Compound & Space group & Method & Remark & Result \\
\hline
La2Pd9Bi & P4/mmm & r²SCAN & - & average Bader charge of La 1.48 e; average Bader charge of Pd -0.40 e; average Bader charge of Bi 0.68 e \\
KCaPuBr6 & P-31c & r2SCAN+rVV10 & - & volume per atom 36.2 Å³/atom \\
HfPd6Al & P4/mmm & r²SCAN & - & formation enthalpy -0.76 eV atom⁻¹ \\
BaTm2NiO5 & Pnma & r2SCAN+U shifted to the HSE06 gap & - & zero-frequency electronic refractive index 2.01; ε∞ 4.03; optical constant n at 589 nm 2.05; optical anisotropy Δn in the long-wavelength limit 0.024; birefringence Δn at 589 nm 0.027; Abbe value 36 \\
Y2GeSi & P21/m & r²SCAN & - & Y 4d PDOS at EF (states/eV/Y atom) 0.69; Ge 4s PDOS at EF (states/eV/Ge atom) 0.005; Ge 4p PDOS at EF (states/eV/Ge atom) 0.17; Si 3p PDOS at EF (states/eV/Si atom) 0.17 \\
Ba2In7Si & P-4m2 & r²SCAN & - & Re(ε) at 633 nm -2.6; imaginary part of the relative permittivity at 633 nm 24 \\
Mg6Rh2Ir & P-3m1 & r²SCAN & - & C11 169 GPa; C12 69.6 GPa; C13 42.5 GPa; C33 153 GPa; C44 42.1 GPa; C14 -15.7 GPa \\
Rh6ZnAs4 & P-6m2 & r²SCAN & - & resistivity × MFP, worst axis 30.0 ×10⁻¹⁶ Ω m² \\
Na3Cd2AuO6 & C2/m & r²SCAN & - & formation enthalpy -1.17 eV atom⁻¹ \\
FePd3 & I4/mmm & r²SCAN & - & σ_abs/V for a small spherical nanoparticle in water at λ = 400–700 nm 12 μm²/μm³; σ_abs/V for a small spherical nanoparticle in water at λ = 700–1350 nm 3.4 μm²/μm³ \\
SrCoCl4 & I41/a & r2SCAN+U+rVV10 & - & calculated Eg (direct) 3.72 eV \\
CaYCuS3 & P21/m & r²SCAN & - & energy offset between the first and second valence bands 0.24 eV \\
Ba3Pb2Cl10 & R-3m & r2SCAN+rVV10 shifted to the HSE06 gap & - & zero-frequency electronic refractive index 1.86; ε∞ 3.48; optical constant n at 589 nm 1.91; optical anisotropy Δn in the long-wavelength limit 0.003; birefringence Δn at 589 nm 0.002; Abbe value 29 \\
Tl2CaFeF6 & I4/mmm & r2SCAN+U & - & magnitude of ms(Fe) with SOC 3.46 μ_B; total spin moment M_spin with spin–orbit coupling (SOC) 4.00 μB per formula unit \\
Ta2RhC & R-3m & r²SCAN & - & ε″ (interband, 3 eV) 15; ε″ (interband, 5 eV) 11 \\
La2Ir5Zn5 & Pmmm & r²SCAN & - & bandwidth of hyperbolic dispersion 0.00 eV; average interband ε₂ between 800 and 2500 nm 38 \\
VMoCo6 & P4/mmm & r²SCAN & - & unscreened Drude plasma energy 3.60 eV; lowest bulk plasmon energy 13.45 eV; Q_LSP (−ε′/ε″) at 633 nm 0.08; solar absorptance αs (opaque) 31 %; light transmittance τv of a 10 nm layer 8 %; bandwidth of hyperbolic dispersion 0.00 eV \\
CaGd2S2F4 & I4/mmm & r²SCAN & - & largest on-site spin moment (sphere-integrated) 6.93 μ_B \\
K3TmSi2O7 & P63/mcm & r²SCAN & - & energy offset between the first and second valence bands 0.00 eV \\
GdNi2Ga3 & P6/mmm & r²SCAN & - & free-carrier plasma frequency 4.58 eV; Fermi-surface rms average of vF 5.23 ×10⁵ m/s; interconnect figure of merit ρλ 13.2 ×10⁻¹⁶ Ω m²; smallest principal plasma frequency 4.42 eV; highest plasma frequency ωp in any direction 4.88 eV; ρ0λ along the best axis 12.2 ×10⁻¹⁶ Ω m² \\
Ni2VGa & Fm-3m & r²SCAN & - & lightness (L*) 79; a* 0.00; CIELAB yellow-blue coordinate b* -6; C* (CIELAB color) 6 \\
PbCu2(SeO3)2Br2 & Cmcm & r2SCAN shifted to the HSE06 gap & - & zero-frequency electronic refractive index 2.07; ε∞ 4.26; optical constant n at 589 nm 2.15; optical anisotropy Δn in the long-wavelength limit 0.273; birefringence Δn at 589 nm 0.338; Abbe value 15 \\
Ca2AuIn7 & P-4m2 & r²SCAN & - & lightness (L*) 84; a* 1; CIELAB yellow-blue coordinate b* -3; C* (CIELAB color) 3 \\
Ba5SrAu5 & C2/m & r²SCAN & metallic, and in good metals electrons carry most of the heat & bulk modulus divided by modulus of rigidity 2.22; longitudinal elastic wave velocity (vl) 2.46 km s⁻¹; transverse speed of sound 1.30 km s⁻¹; Debye sound velocity vD 1.46 km s⁻¹; T_Debye 128 K; minimal lattice thermal conductivity (k_min) 0.24 W/m·K \\